Computed values

| Crystal | System | Method | Remark | Bader atomic charge q(Rh) in the electronic ground state [e] | Bader charge on core-ionised Rh, counting the hole's positive charge [e] |
|---|---|---|---|---|---|
| uncovered (111) face of rhodium | surface Rh atom (bonded to 9 Rh, and to Si of the adsorbate; 0.1 Å above the adsorbate-free surface's top heavy atom) beside reacted SiMeCl3 (split into CH3Cl2Si (on Rh) and Cl (on Rh)), adsorbed at an areal density of 1.01/nm² | r2SCAN on r2SCAN+rVV10 geometries | other products may be lower | -0.57 | -0.60 |